Relaxed structures from a DFT study of Cu on Ga's site at the threading edge (a-type) dislocation in GaN (P63mc)

They can include metastable forms and reference structures, such as a clean host or a free molecule. Learned potentials proposed many of the starting structures, and made any amorphous part.

The defect in the dipole's cell (CuGa339N340, charge -2), relaxed in r2SCAN:
680
Lattice="27.1054 0 -0.0001 1.511 27.6512 -0.0001 0 0 10.3674" pbc="T T T"
Ga 19.523 1.543 0.001
Ga 16.193 1.603 0.003
Ga 22.86 1.595 0.001
Ga 12.824 1.763 0.005
Ga 26.247 1.752 0.002
Ga 2.555 1.936 0.003
Ga 9.429 1.946 0.005
Ga 5.996 2.123 0.001
Ga 17.884 4.285 0.001
Ga 21.163 4.274 0
Ga 14.596 4.38 0.001
Ga 11.266 4.543 -0.001
Ga 4.122 4.737 0.004
Ga 7.868 4.754 0.006
Ga 19.524 7.01 0
Ga 16.336 7.071 0.001
Ga 13.17 7.208 0.001
Ga 10.045 7.402 0.002
Ga 17.976 9.805 0.002
Ga 14.914 9.943 0.005
Ga 11.899 10.133 0.006
Ga 8.971 10.418 0.002
Ga 16.501 12.694 0.002
Ga 13.507 12.901 0.005
Ga 10.531 13.127 0.007
Ga 4.45 13.269 0.001
Ga 7.516 13.289 0.005
Ga 15.089 15.671 0.005
Ga 12.087 15.866 0.009
Ga 2.891 15.977 -0.001
Ga 9.05 16.016 0.009
Ga 5.968 16.058 0.005
Ga 16.753 18.418 0.017
Ga 13.712 18.605 0.013
Ga 10.629 18.747 0.011
Ga 4.375 18.797 0.003
Ga 7.508 18.816 0.008
Ga 23.18 21.106 0.003
Ga 15.591 21.282 0.008
Ga 12.341 21.448 0.01
Ga 9.118 21.543 0.007
Ga 5.892 21.559 0.003
Ga 21.043 23.686 0.003
Ga 17.542 23.874 0.009
Ga 24.536 23.895 0.011
Ga 14.149 24.072 0.008
Ga 4.196 24.243 0.001
Ga 10.809 24.227 0.006
Ga 7.506 24.286 0.004
Ga 19.352 26.479 0.002
Ga 22.722 26.482 0
Ga 15.948 26.65 0.007
Ga 26.138 26.659 0.003
Ga 2.442 26.841 0.002
Ga 12.556 26.836 0.006
Ga 5.835 26.995 0.002
Ga 9.176 26.993 0.004
N 22.453 18.08 1.805
N 17.976 9.805 1.946
N 21.078 9.77 1.941
N 24.173 9.852 1.94
N 27.213 10.052 1.941
N 3.038 10.377 1.926
N 8.944 10.419 1.931
N 5.99 10.652 1.906
N 19.522 12.543 1.929
N 22.576 12.568 1.922
N 16.503 12.698 1.942
N 25.584 12.772 1.929
N 1.438 13.068 1.934
N 10.534 13.136 1.946
N 4.44 13.294 1.932
N 7.528 13.315 1.936
N 21.032 15.254 1.896
N 18.051 15.424 1.922
N 24.024 15.466 1.904
N 15.086 15.688 1.948
N 26.977 15.785 1.927
N 2.889 15.991 1.937
N 9.06 16.032 1.948
N 5.972 16.069 1.944
N 19.61 18.089 1.853
N 25.361 18.502 1.913
N 1.287 18.696 1.935
N 4.386 18.802 1.946
N 18.769 21.101 1.924
N 23.445 21.208 1.868
N 26.586 21.346 1.931
N 2.688 21.488 1.948
N 19.521 1.526 1.967
N 16.193 1.582 1.969
N 22.859 1.573 1.967
N 12.819 1.743 1.97
N 26.257 1.732 1.966
N 2.565 1.916 1.97
N 9.422 1.928 1.972
N 5.997 2.093 1.978
N 17.882 4.273 1.963
N 21.165 4.26 1.962
N 24.474 4.334 1.963
N 14.588 4.367 1.966
N 0.734 4.498 1.966
N 11.244 4.534 1.97
N 4.171 4.711 1.976
N 7.82 4.729 1.978
N 19.524 7.002 1.955
N 22.734 7.025 1.954
N 16.323 7.067 1.958
N 25.957 7.142 1.955
N 13.121 7.209 1.961
N 2.095 7.362 1.954
N 9.894 7.413 1.959
N 5.213 7.799 1.956
N 6.782 7.809 1.958
N 14.906 9.949 1.951
N 11.879 10.144 1.952
N 13.51 12.916 1.95
N 12.09 15.882 1.951
N 16.717 18.442 1.951
N 13.694 18.623 1.953
N 7.513 18.822 1.952
N 10.626 18.759 1.954
N 15.53 21.294 1.95
N 9.115 21.541 1.958
N 12.32 21.45 1.959
N 5.904 21.555 1.955
N 21.032 23.635 1.983
N 17.519 23.857 1.974
N 24.581 23.916 1.967
N 14.131 24.061 1.968
N 27.971 24.088 1.957
N 4.206 24.23 1.961
N 10.804 24.215 1.966
N 7.508 24.274 1.964
N 19.351 26.453 1.974
N 22.717 26.459 1.972
N 15.942 26.628 1.971
N 26.153 26.647 1.966
N 2.451 26.821 1.965
N 12.552 26.817 1.969
N 5.835 26.974 1.969
N 9.179 26.974 1.971
Ga 21.062 17.07 2.538
Ga 23.978 17.314 2.549
Ga 17.853 0.656 2.595
Ga 21.193 0.659 2.594
Ga 14.476 0.815 2.597
Ga 24.589 0.823 2.595
Ga 0.89 1.002 2.596
Ga 11.086 1.002 2.598
Ga 4.309 1.174 2.594
Ga 7.681 1.175 2.595
Ga 16.22 3.428 2.596
Ga 19.521 3.37 2.595
Ga 22.831 3.416 2.594
Ga 12.884 3.583 2.597
Ga 26.187 3.566 2.595
Ga 2.484 3.754 2.6
Ga 9.501 3.769 2.601
Ga 5.996 3.97 2.601
Ga 17.91 6.116 2.595
Ga 21.136 6.102 2.593
Ga 14.688 6.211 2.596
Ga 24.374 6.174 2.592
Ga 0.529 6.334 2.592
Ga 11.451 6.375 2.596
Ga 3.818 6.535 2.595
Ga 8.177 6.555 2.599
Ga 19.521 8.844 2.594
Ga 16.403 8.911 2.598
Ga 22.651 8.867 2.592
Ga 25.758 8.981 2.594
Ga 13.326 9.055 2.601
Ga 1.7 9.19 2.597
Ga 10.294 9.248 2.603
Ga 4.611 9.557 2.594
Ga 7.379 9.572 2.596
Ga 17.979 11.643 2.593
Ga 21.059 11.607 2.585
Ga 24.133 11.691 2.585
Ga 14.948 11.798 2.597
Ga 27.15 11.901 2.587
Ga 11.95 12 2.599
Ga 3.005 12.202 2.593
Ga 8.975 12.243 2.599
Ga 5.988 12.41 2.596
Ga 19.51 14.369 2.581
Ga 22.579 14.397 2.567
Ga 16.508 14.542 2.592
Ga 25.576 14.617 2.576
Ga 13.533 14.771 2.599
Ga 1.432 14.906 2.586
Ga 10.534 14.972 2.6
Ga 4.444 15.102 2.595
Ga 7.508 15.122 2.599
Ga 18.094 17.254 2.6
Ga 15.154 17.542 2.604
Ga 26.919 17.63 2.58
Ga 12.127 17.723 2.601
Ga 2.855 17.817 2.591
Ga 5.952 17.892 2.596
Ga 9.056 17.858 2.6
Ga 17.056 20.261 2.623
Ga 25.036 20.332 2.556
Ga 13.88 20.457 2.593
Ga 28.216 20.522 2.578
Ga 4.308 20.631 2.588
Ga 10.696 20.59 2.595
Ga 7.505 20.652 2.594
Ga 19.191 22.876 2.606
Ga 22.914 22.879 2.596
Ga 15.765 23.109 2.597
Ga 26.319 23.153 2.578
Ga 2.565 23.313 2.586
Ga 12.432 23.279 2.595
Ga 5.865 23.387 2.592
Ga 9.143 23.374 2.595
Ga 21.039 25.518 2.594
Ga 17.607 25.692 2.594
Ga 24.48 25.725 2.592
Ga 14.207 25.891 2.596
Ga 27.889 25.912 2.59
Ga 4.169 26.065 2.592
Ga 7.506 26.115 2.594
Ga 10.837 26.054 2.595
Ga 19.973 19.786 2.712
Cu 22.305 19.816 2.729
N 19.413 19.68 4.421
N 17.913 6.12 4.549
N 21.13 6.107 4.547
N 14.71 6.21 4.549
N 24.351 6.178 4.545
N 0.45 6.325 4.543
N 11.533 6.362 4.547
N 3.564 6.493 4.525
N 8.438 6.513 4.528
N 19.518 8.834 4.538
N 16.402 8.896 4.542
N 22.646 8.856 4.535
N 13.338 9.033 4.543
N 25.744 8.966 4.534
N 1.665 9.167 4.532
N 10.333 9.222 4.54
N 4.54 9.54 4.506
N 7.454 9.556 4.509
N 17.967 11.618 4.532
N 21.059 11.584 4.524
N 24.142 11.668 4.523
N 14.927 11.763 4.538
N 27.161 11.877 4.528
N 11.94 11.974 4.543
N 3.006 12.192 4.524
N 8.979 12.233 4.531
N 5.99 12.371 4.517
N 19.497 14.333 4.512
N 22.59 14.365 4.499
N 16.462 14.484 4.528
N 25.598 14.586 4.513
N 13.509 14.741 4.543
N 1.449 14.886 4.525
N 10.519 14.955 4.541
N 4.456 15.08 4.53
N 7.5 15.101 4.534
N 21.031 17.028 4.458
N 18.001 17.148 4.515
N 24.008 17.271 4.477
N 15.117 17.513 4.544
N 26.94 17.607 4.519
N 12.102 17.704 4.547
N 2.868 17.803 4.533
N 9.043 17.845 4.544
N 5.952 17.882 4.54
N 25.128 20.335 4.509
N 1.148 20.525 4.534
N 13.795 20.458 4.549
N 4.318 20.634 4.543
N 7.498 20.654 4.548
N 26.335 23.195 4.549
N 17.848 0.688 4.563
N 21.196 0.692 4.561
N 14.47 0.852 4.561
N 24.592 0.862 4.558
N 0.893 1.039 4.56
N 11.082 1.037 4.562
N 4.316 1.212 4.565
N 7.675 1.212 4.566
N 16.219 3.448 4.557
N 19.52 3.39 4.556
N 22.83 3.439 4.555
N 12.889 3.602 4.558
N 26.181 3.589 4.555
N 2.473 3.771 4.564
N 9.512 3.784 4.566
N 5.997 4.032 4.577
N 22.145 19.941 4.589
N 16.843 20.3 4.553
N 10.663 20.59 4.55
N 19.164 22.929 4.574
N 22.913 22.994 4.56
N 15.737 23.163 4.566
N 2.574 23.341 4.551
N 12.416 23.306 4.561
N 5.867 23.406 4.554
N 9.137 23.392 4.557
N 21.032 25.559 4.57
N 17.595 25.744 4.561
N 24.485 25.778 4.559
N 14.194 25.939 4.56
N 27.897 25.956 4.555
N 4.177 26.101 4.558
N 7.505 26.141 4.559
N 10.827 26.088 4.562
Ga 4.885 7.718 5.09
Ga 7.111 7.732 5.093
Ga 21.039 15.279 5.15
Ga 22.415 18.193 5.109
Ga 25.323 18.498 5.14
Ga 23.385 21.141 5.143
Ga 19.522 1.541 5.185
Ga 16.194 1.602 5.186
Ga 22.859 1.595 5.184
Ga 12.822 1.766 5.188
Ga 26.25 1.756 5.186
Ga 2.557 1.939 5.186
Ga 9.427 1.95 5.188
Ga 5.996 2.125 5.184
Ga 17.885 4.285 5.185
Ga 21.163 4.274 5.184
Ga 14.596 4.379 5.184
Ga 24.465 4.35 5.182
Ga 0.711 4.511 5.181
Ga 11.265 4.543 5.183
Ga 4.122 4.738 5.188
Ga 7.867 4.755 5.189
Ga 19.524 7.009 5.183
Ga 22.72 7.033 5.181
Ga 16.336 7.069 5.185
Ga 25.91 7.146 5.18
Ga 13.168 7.205 5.184
Ga 1.946 7.355 5.182
Ga 10.044 7.401 5.186
Ga 17.976 9.802 5.186
Ga 21.076 9.772 5.181
Ga 14.91 9.935 5.189
Ga 24.165 9.853 5.18
Ga 27.194 10.048 5.182
Ga 11.898 10.131 5.19
Ga 3.011 10.379 5.181
Ga 8.97 10.417 5.186
Ga 5.99 10.577 5.173
Ga 19.523 12.541 5.179
Ga 22.579 12.573 5.171
Ga 16.489 12.674 5.186
Ga 25.587 12.77 5.173
Ga 13.504 12.898 5.187
Ga 1.44 13.062 5.178
Ga 10.529 13.126 5.19
Ga 4.45 13.269 5.185
Ga 7.515 13.288 5.188
Ga 18.028 15.379 5.182
Ga 24.018 15.482 5.151
Ga 15.082 15.669 5.183
Ga 26.974 15.776 5.168
Ga 12.081 15.865 5.191
Ga 2.892 15.976 5.182
Ga 9.047 16.015 5.192
Ga 5.968 16.057 5.188
Ga 19.584 18.042 5.173
Ga 16.73 18.44 5.16
Ga 13.688 18.612 5.192
Ga 1.274 18.688 5.176
Ga 10.616 18.749 5.193
Ga 4.379 18.797 5.186
Ga 7.504 18.816 5.191
Ga 18.607 21.1 5.178
Ga 15.424 21.325 5.206
Ga 26.589 21.351 5.171
Ga 2.686 21.495 5.181
Ga 9.1 21.546 5.191
Ga 12.283 21.458 5.193
Ga 5.897 21.561 5.187
Ga 21.046 23.643 5.187
Ga 17.514 23.894 5.19
Ga 24.563 23.925 5.179
Ga 14.123 24.098 5.191
Ga 27.961 24.113 5.181
Ga 4.202 24.25 5.184
Ga 10.798 24.236 5.19
Ga 7.504 24.291 5.188
Ga 19.352 26.47 5.183
Ga 22.72 26.475 5.182
Ga 15.941 26.658 5.189
Ga 26.146 26.67 5.186
Ga 2.446 26.849 5.186
Ga 12.549 26.846 5.19
Ga 5.835 26.999 5.186
Ga 9.174 26.998 5.187
N 22.487 18.117 7.048
N 17.883 4.273 7.147
N 21.165 4.26 7.146
N 24.474 4.333 7.146
N 14.588 4.367 7.15
N 0.733 4.498 7.15
N 19.525 7.003 7.139
N 22.734 7.026 7.137
N 16.323 7.068 7.142
N 25.956 7.142 7.139
N 13.121 7.208 7.145
N 2.095 7.362 7.138
N 9.894 7.413 7.143
N 5.213 7.798 7.14
N 6.782 7.809 7.142
N 17.977 9.807 7.131
N 21.078 9.772 7.125
N 14.905 9.947 7.136
N 24.172 9.854 7.124
N 11.879 10.143 7.135
N 27.213 10.052 7.125
N 3.037 10.377 7.11
N 8.944 10.418 7.115
N 5.99 10.651 7.09
N 19.525 12.549 7.114
N 22.574 12.574 7.106
N 16.499 12.693 7.128
N 25.584 12.772 7.113
N 13.509 12.913 7.134
N 1.438 13.067 7.117
N 10.533 13.135 7.129
N 4.44 13.294 7.116
N 7.528 13.314 7.12
N 21.036 15.279 7.071
N 18.039 15.41 7.116
N 24.026 15.466 7.085
N 15.081 15.683 7.13
N 26.978 15.783 7.11
N 12.085 15.88 7.134
N 2.89 15.99 7.121
N 9.058 16.031 7.132
N 5.972 16.069 7.128
N 19.567 18.084 7.085
N 16.687 18.442 7.115
N 25.375 18.503 7.085
N 13.676 18.625 7.138
N 1.295 18.699 7.118
N 4.388 18.803 7.13
N 7.51 18.822 7.136
N 10.618 18.759 7.138
N 18.537 21.158 7.122
N 23.516 21.194 7.107
N 26.614 21.353 7.127
N 2.697 21.491 7.135
N 9.106 21.543 7.144
N 12.292 21.455 7.147
N 5.904 21.556 7.14
N 24.58 23.911 7.145
N 27.973 24.092 7.142
N 4.207 24.232 7.145
N 7.507 24.276 7.149
N 2.451 26.822 7.149
N 19.522 1.526 7.15
N 16.193 1.584 7.153
N 22.859 1.572 7.15
N 12.817 1.746 7.153
N 26.256 1.731 7.15
N 2.564 1.917 7.154
N 9.421 1.93 7.156
N 5.996 2.094 7.162
N 11.243 4.535 7.153
N 4.17 4.712 7.159
N 7.819 4.73 7.162
N 15.447 21.313 7.161
N 21.029 23.628 7.161
N 17.496 23.887 7.156
N 14.12 24.073 7.153
N 10.799 24.219 7.151
N 19.349 26.455 7.156
N 22.717 26.456 7.154
N 15.935 26.638 7.154
N 26.151 26.644 7.151
N 12.548 26.822 7.154
N 5.835 26.976 7.153
N 9.178 26.976 7.155
Ga 19.909 19.934 7.591
Ga 22.143 19.965 7.552
Ga 22.575 14.405 7.748
Ga 21.048 17.09 7.715
Ga 24.011 17.301 7.723
Ga 17.853 0.659 7.777
Ga 21.194 0.658 7.776
Ga 14.474 0.821 7.781
Ga 24.588 0.821 7.779
Ga 0.89 1.003 7.78
Ga 11.085 1.005 7.783
Ga 4.309 1.175 7.779
Ga 7.68 1.177 7.78
Ga 16.22 3.429 7.779
Ga 19.522 3.371 7.778
Ga 22.831 3.416 7.777
Ga 12.884 3.585 7.781
Ga 26.186 3.565 7.779
Ga 2.484 3.754 7.784
Ga 9.5 3.771 7.785
Ga 5.996 3.97 7.785
Ga 17.91 6.116 7.779
Ga 21.136 6.102 7.777
Ga 14.688 6.212 7.78
Ga 24.374 6.174 7.776
Ga 0.529 6.334 7.776
Ga 11.451 6.376 7.78
Ga 3.818 6.535 7.779
Ga 8.177 6.555 7.782
Ga 19.522 8.845 7.777
Ga 16.403 8.912 7.782
Ga 22.651 8.867 7.775
Ga 25.757 8.982 7.777
Ga 13.325 9.054 7.785
Ga 1.7 9.19 7.781
Ga 10.293 9.247 7.787
Ga 4.611 9.556 7.778
Ga 7.379 9.572 7.779
Ga 17.982 11.646 7.777
Ga 21.06 11.609 7.769
Ga 24.131 11.693 7.768
Ga 14.945 11.795 7.783
Ga 27.15 11.9 7.771
Ga 11.949 11.999 7.782
Ga 3.005 12.202 7.776
Ga 8.975 12.242 7.783
Ga 5.988 12.409 7.78
Ga 19.518 14.378 7.761
Ga 16.498 14.534 7.779
Ga 25.577 14.614 7.758
Ga 13.529 14.769 7.78
Ga 1.433 14.904 7.769
Ga 10.532 14.971 7.783
Ga 4.444 15.101 7.779
Ga 7.507 15.121 7.783
Ga 18.055 17.244 7.761
Ga 15.138 17.538 7.774
Ga 26.93 17.627 7.756
Ga 12.116 17.72 7.784
Ga 2.859 17.816 7.774
Ga 5.951 17.892 7.78
Ga 9.052 17.857 7.784
Ga 16.958 20.262 7.781
Ga 25.1 20.314 7.759
Ga 1.129 20.522 7.769
Ga 13.837 20.456 7.791
Ga 4.312 20.63 7.776
Ga 10.681 20.59 7.784
Ga 7.502 20.652 7.78
Ga 19.154 22.891 7.769
Ga 22.925 22.913 7.769
Ga 15.754 23.122 7.78
Ga 26.325 23.156 7.764
Ga 2.566 23.315 7.771
Ga 12.427 23.283 7.78
Ga 5.865 23.388 7.776
Ga 9.141 23.376 7.779
Ga 21.034 25.52 7.769
Ga 17.6 25.708 7.781
Ga 24.479 25.723 7.778
Ga 14.203 25.898 7.783
Ga 27.89 25.913 7.777
Ga 4.169 26.066 7.777
Ga 7.506 26.116 7.778
Ga 10.835 26.056 7.781
N 21.041 16.996 9.624
N 24.006 17.281 9.649
N 21.824 19.867 9.635
N 17.847 0.692 9.746
N 21.198 0.695 9.744
N 14.472 0.846 9.746
N 24.589 0.854 9.742
N 0.891 1.033 9.744
N 11.085 1.03 9.747
N 4.315 1.209 9.749
N 16.218 3.449 9.741
N 19.521 3.391 9.74
N 22.831 3.439 9.739
N 12.89 3.6 9.743
N 26.18 3.586 9.739
N 2.473 3.769 9.748
N 17.913 6.121 9.732
N 21.129 6.108 9.731
N 14.71 6.212 9.733
N 24.351 6.179 9.729
N 0.45 6.324 9.726
N 11.534 6.362 9.731
N 3.564 6.493 9.709
N 8.439 6.512 9.712
N 19.517 8.836 9.722
N 16.403 8.899 9.725
N 22.646 8.857 9.719
N 13.341 9.038 9.727
N 25.744 8.966 9.717
N 1.664 9.167 9.716
N 10.334 9.223 9.724
N 4.541 9.54 9.69
N 7.455 9.556 9.693
N 17.968 11.623 9.715
N 21.058 11.587 9.708
N 24.144 11.668 9.706
N 14.937 11.777 9.724
N 27.16 11.879 9.712
N 11.944 11.976 9.726
N 3.006 12.192 9.708
N 8.981 12.234 9.715
N 5.991 12.372 9.701
N 19.501 14.338 9.692
N 22.593 14.362 9.681
N 16.492 14.52 9.717
N 25.594 14.593 9.696
N 13.519 14.746 9.726
N 1.448 14.887 9.709
N 10.524 14.957 9.725
N 4.455 15.082 9.714
N 7.502 15.103 9.718
N 18.082 17.239 9.691
N 15.152 17.519 9.725
N 26.93 17.608 9.7
N 12.121 17.708 9.731
N 2.862 17.805 9.717
N 9.05 17.847 9.729
N 5.952 17.884 9.724
N 20.259 19.851 9.66
N 17.136 20.251 9.741
N 24.954 20.296 9.707
N 13.898 20.451 9.748
N 28.191 20.522 9.725
N 4.301 20.634 9.73
N 10.699 20.59 9.74
N 7.504 20.655 9.735
N 19.213 22.935 9.741
N 22.855 22.966 9.731
N 15.78 23.133 9.747
N 26.305 23.175 9.731
N 2.562 23.334 9.734
N 12.435 23.296 9.744
N 5.866 23.403 9.738
N 9.143 23.389 9.741
N 21.033 25.579 9.749
N 17.605 25.733 9.75
N 24.473 25.755 9.744
N 14.205 25.92 9.747
N 27.889 25.943 9.741
N 4.174 26.095 9.742
N 7.506 26.138 9.743
N 10.832 26.081 9.747
N 7.676 1.208 9.751
N 9.513 3.781 9.75
N 5.998 4.03 9.761
Ga 4.885 7.717 10.274
Ga 7.112 7.732 10.277
Ga 21.043 15.262 10.345
Ga 24.014 15.48 10.342
Ga 19.671 18.096 10.32
Ga 22.415 18.12 10.303
Ga 25.318 18.478 10.35
Ga 24.465 4.35 10.366
Ga 0.71 4.51 10.364
Ga 22.72 7.034 10.365
Ga 25.91 7.147 10.363
Ga 1.946 7.355 10.365
Ga 21.076 9.773 10.365
Ga 24.165 9.853 10.364
Ga 27.193 10.049 10.366
Ga 3.012 10.379 10.365
Ga 5.991 10.578 10.357
Ga 19.522 12.545 10.362
Ga 22.581 12.57 10.355
Ga 25.586 12.773 10.357
Ga 1.441 13.063 10.363
Ga 18.063 15.426 10.36
Ga 26.974 15.774 10.354
Ga 1.264 18.685 10.363
Ga 18.907 21.084 10.366
Ga 26.49 21.328 10.357
Ga 2.654 21.489 10.365
Ga 27.944 24.096 10.366
